Computed values

According to HSE06 hybrid DFT, a phosphorus-for-silicon substitution (P_Si) in zinc blende GeSi (remark: a further charge may be stable; this method missed its lab check) has a highest stable charge of 1 e and a lowest stable charge of 0.00 e.

At the transition-state theory on rev-vdW-DF2//r²SCAN+rVV10 level, the reaction hexyne → C6H9* + H* (by C-H scission; hexyne = 3-hexyne) on bare platinum(111) (1.07 nm² cell, gas at 10 Pa) (remark: this method missed its lab check on sticking probabilities; its electronic state is in doubt) shows a Arrhenius activation energy of the reaction from the adsorbed state (250 °C) of 0.76 eV, a log10 of the rate constant of the reaction from the adsorbed state in s⁻¹ (250 °C) of 5.4, a log10 of the reverse rate constant in s⁻¹ (250 °C) of 5.6 and a log10 of the reaction probability per collision (250 °C) of 0.0.

At the r2SCAN meta-GGA level, amorphous In_5Sn_1O_x (remark: a learned potential made the glass; not checked against measurements) shows a mean electron effective mass of 0.186 m_e, an electronic dielectric constant of 4.57 and a density of 6.92 g/cm³.

At the HSE06 hybrid DFT level, a silver-for-tantalum substitution (Ag_Ta) in B-ditantalum pentoxide (with the pure elements as reservoirs) (remark: not converged with the cell's size; a hybrid suits this metal reservoir poorly; not checked against measurements) shows a formation energy with Fermi level at valence band top (charge +4) of 9.32 eV.

According to PBEsol ΔSCF on r²SCAN+rVV10 geometries, a surface O atom (bonded to 3 Hf, and to Si of the adsorbate; 1.1 Å below the adsorbate-free surface's top heavy atom) beside the adsorbed product of the step O-H* + Si2Cl6 → O-Si(SiCl3)Cl2* + HCl (SiCl3 = trichlorosilyl) on hydroxylated monoclinic HfO2(-111), with 2.3 terminal OH and 2.3 bridging OH per nm² (coverage 0.76 per nm²) (remark: its lab check passed, but had no case like this; the product may have lower forms) has a core-level O 1s binding energy (from the vacuum level of the adsorbate-free surface, calibrated to one measured line) of 535.90 eV and a core-level O 1s binding-energy shift (relative to the substrate's own line) of 0.55 eV.

According to r²SCAN+rVV10//rev-vdW-DF2, H2 dissociation (H2* → 2 H*) on Ru(0001) with 5.9 preadsorbed C2H5 per nm² (1.02 nm² cell) (remark: the same calculation in rev-vdW-DF2 missed its lab check on clean surfaces' barriers; getting through the layer probably has a higher barrier; no saddle, as the path falls straight to the products; the top lies below the separated reactants or products) has an energy of the proposed path's top above the separately adsorbed products of 1.15 eV and an energy of the proposed path's top relative to the gas-phase reactant of -0.25 eV.

According to PBE0-D3(BJ)//ωB97X-D3(BJ), the gas-phase ion-pair formation e⁻ + TaCl4(NHtBu) → TaCl4⁻ + NHtBu⁺ (rearranged) + e⁻ (remark: not checked against measurements; a ground state's spin is unsure) has a thermochemical threshold energy at 0 K of 6.55 eV.

According to r²SCAN on r²SCAN+rVV10 geometries, the reaction Si-CH3 + NH3 → Si-NH2 + CH4 of one molecule with one Si-CH3 bond in Si22C22O33H66 model of organosilicate glass (SiCOH) with a methyl-to-silicon ratio of 1 (mean over 3 typical bonds) (remark: the same calculation in r2SCAN+rVV10 missed its lab check on reaction energies; the glass is a bond-switching model) has a reaction energy (from the free gas and the empty glass, with the by-product removed to the gas, negative if favourable) of -0.74 eV.

According to optB88-vdW//rev-vdW-DF2, Zn(C2H5)F* dissociation to Zn(C2H5)* + F* at the (111) surface of rhodium (remark: this method puts whole depositions too far uphill) has a reaction energy (each species adsorbed separately) of 0.18 eV.

At the RPBE//rev-vdW-DF2 level, the surface reaction Ta(NH2)I4(a) → Ta(NH)I4(a) + H(a) on the N termination of ε-TaN(10-11) (remark: this method puts whole depositions too far uphill) shows a reaction energy (each species adsorbed separately) of -0.89 eV.

According to r²SCAN ΔSCF on r²SCAN+rVV10 geometries, a C atom (bonded to O, and to Ir of the surface) of intact adsorbed Mo(CO)6 on Ir(111) slab with a p(2×2) array of O adatoms in threefold fcc positions (¼ monolayer) (coverage 0.98 per nm²) (remark: its lab check passed, but had no case like this; partly dissociated, with a bond stretched by over 18%; at best metastable, as a reacted form is lower; a bond of the surface opens) has a core-level C 1s binding energy (from the Fermi level, calibrated to one measured line) of 286.15 eV.

According to r²SCAN+rVV10, the reaction O-H* + MoO2Cl2 → O-MoO2Cl* + HCl at a full inhibitor layer of (dimethylamino)trimethylsilane (bound by SiMe3(NMe2) + H* → SiC3H9* + C2H7N; 2.5 per nm²), less one molecule per cell, on hydroxylated SiO2(101) in the α-cristobalite phase with 4.9 single (Q³) silanol sites per nm² (1.63 nm² cell) (remark: not checked against measurements) has a transition-state energy (relative to the separated reactants) of 0.07 eV, an activation barrier (from the adsorbed state) of 0.84 eV, a reaction energy (from the separated reactants to the adsorbed products) of -0.26 eV and a reaction energy (from the separated reactants to the separated products) of -0.09 eV.

According to PBE0-D3(BJ)//ωB97X-D3(BJ), gaseous SiH3I (name: iodosilane) (remark: not checked against measurements) has an adiabatic electron affinity of 0.44 eV and an anion vertical detachment energy of 2.03 eV.

At the transition-state theory with Eckart tunneling on r²SCAN-D4//ωB97X-D3(BJ) level, the gas-phase reaction Hf(CH3O)(MeCp)2(CH3) + SiH3OH → Hf(OSiH3)(CH3O)(MeCp)2 + CH4 (second reactant: a molecular model of a lone silanol, in its smallest model; surface modeled: silica) (remark: not checked against measurements) shows a log10 of the rate constant in cm³ molecule⁻¹ s⁻¹ (100 °C, high-pressure limit) of -19.6, a log10 of the rate constant in cm³ molecule⁻¹ s⁻¹ (200 °C, high-pressure limit) of -19.0, a log10 of the rate constant in cm³ molecule⁻¹ s⁻¹ (300 °C, high-pressure limit) of -18.6 and a log10 of the rate constant in cm³ molecule⁻¹ s⁻¹ (400 °C, high-pressure limit) of -18.3.

According to transition-state theory on HSE06-D3(BJ)//r²SCAN+rVV10 with a ωB97M-V cluster correction, the reaction H2Se(g) → SeH* + H* (dissociative adsorption) at the two atoms of one dimer (bare Si and bare Si) on otherwise Cl-covered Si(001)-2×1 (2.36 nm² cell) (remark: r2SCAN+rVV10 missed its lab check on barriers) has a log10 of the rate constant of crossing the barrier in s⁻¹ (from the adsorbed state, 400 °C) of 10.5, a log10 of the rate constant of crossing the barrier in s⁻¹ (from the adsorbed state, 600 °C) of 11.0, a log10 of the rate constant of crossing the barrier in s⁻¹ (from the adsorbed state, 800 °C) of 11.3 and a log10 of the rate constant of crossing the barrier in s⁻¹ (from the adsorbed state, 1000 °C) of 11.5.

According to r2SCAN meta-GGA, a Zn atom (bonded to 5 O; 3.02 Å from the defect) at interstitial H (charge +1; as a hydroxyl; nearest metals In at 2.5 Å, In at 2.7 Å, In at 2.7 Å, Zn at 2.8 Å and Zn at 3.0 Å) in amorphous multicomponent oxide with In, Ga and Zn cations in a mole ratio of 5:1:6 (remark: not checked against measurements; a learned potential made the glass; without the cell's charged background, about 0.2 eV higher per unit of positive charge; with the core hole its sign may differ) has an initial-state Zn 1s binding-energy shift (relative to its element's mean in the defect-free film) of -0.03 eV and an initial-state Zn 1s binding-energy shift (relative to the same atom without the defect) of 0.07 eV.